DFT results

Crystal	Space group	Case	Theory	Remark	Enthalpy of formation [eV/atom]	measured
Mo2WS3Te3	-	sheet	PBE	-	-0.47	-
Ba2LaTaO6	C2/m	-	PBE	-	-3.07	-
tantalum niobium nitride (TaNbN<sub>2</sub>)	P-3m1, No. 164	-	PBEsol	-	-1.19	-
La8O8TeSSe2	C2/m	-	PBEsol	-	-3.13	-
GeO2	P63/mmc	-	SevenNet-0 (machine-learned potential)	-	-1.54	GeO2 (phase not stated): formation enthalpy -538 kJ/mol, or -1.86 eV/atom (298 K)
Cd6TeSSe4	Cm	-	MACE-MPA-0 (machine-learned potential)	-	-0.61	-
Li-Ag compound LiAg<sub>2</sub>	P-3m1, No. 164	-	PET-OMAD-S (machine-learned potential)	-	-0.10	-
quartz (silicon dioxide)	P3<sub>2</sub>21, No. 154	-	PBE+D4	doubtful: it includes the strain energy of another functional's geometry	-2.76	formation enthalpy -910.94 kJ/mol, or -3.1471 eV/atom (alpha quartz)
SnPbGe<sub>2</sub>Se<sub>2</sub>S<sub>2</sub>	P1, No. 1	-	SevenNet-0 (machine-learned potential)	-	-0.35	-
Cu3Au-type Ni<sub>3</sub>Pt	-	-	PBEsol	-	-0.07	-
SnSi<sub>3</sub>C<sub>2</sub>Ge<sub>2</sub>	Pm, No. 6	-	r²SCAN+rVV10	doubtful: it includes the strain energy of another functional's geometry	0.34	-
sodium silver lithium selenide (NaAg<sub>3</sub>Li<sub>4</sub>Se<sub>4</sub>)	P-43m, No. 215	-	PET-OMat-S (machine-learned potential)	-	-0.78	-
Zn8SeS3Te4	I-4m2	-	PBE+D4	-	-0.61	-
corundum-type titanium sesquioxide	R-3c, No. 167	-	PBEsol	-	-3.03	formation enthalpy -1520.9 kJ/mol, or -3.1526 eV/atom (β, 298 K)
Bi<sub>3</sub>SbSeTe<sub>5</sub>	Cm, No. 8	isolated sheet, 1L	rVV10	-	-0.13	-
BiAsF<sub>10</sub>	P4/m, No. 83	-	PBE+D3(BJ)	-	-1.85	-